Simulation summary

At the revPBE level, CsPbCl2Br (P4/mmm) (uniaxial strain ε = -3% along [100]) shows a m_e* of 0.21 m₀.
At the SCAN level, CdBe2Ge2 (P4/nmm) (remark: doubtful: it includes the strain energy of another functional's geometry) shows an enthalpy of formation of 0.26 eV atom⁻¹.
According to PBEsol, ordered Pd2Ge0.5Si0.5 (P-6) (ε_biax = -1.5% in the (0001) plane) has an electronic DOS in a window of about ±0.4 eV centered on the Fermi energy of 0.215 states/eV per atom, a ΔE vs. the undeformed cell of 2.708 meV atom⁻¹ and a mean in-plane stress σ_∥ (positive = tensile) of -2.028 GPa.
At the PBEsol level, InAgAu2Sn2 (Immm) shows an enthalpy of formation of -0.12 eV atom⁻¹.
According to r2SCAN, GaAlNAs (P3m1) has an electronic DOS in a window of about ±0.2 eV centered on the Fermi energy of 0.110 states/eV per atom.
At the PBEsol level, ReZn (Pm-3m) shows an electronic DOS in a window of about ±0.2 eV centered on the Fermi energy of 0.799 states/eV per atom and a Fermi-surface average of v_F of 5.869 10⁵ m/s.
According to PBE, HfZrTi2S8 (Cmm2) (+2% biaxial strain in the (001) plane) has a harmonic average of the effective mass of holes over crystal directions of 0.293 m₀, a ΔE vs. the undeformed cell of 6.387 meV atom⁻¹ and a mean in-plane stress σ_∥ (positive = tensile) of 2.403 GPa.
In the lab, Mn0.5Cr0.5O2 (alloy, orthorhombically distorted rutile, CaCl2 type, Pnnm) at ambient pressure shows a saturation moment per atom of 0.107 μB. According to PBE, CrMnO4 (Cmmm) (at 15 GPa) has a net spin moment of 0.15 μ_B/atom.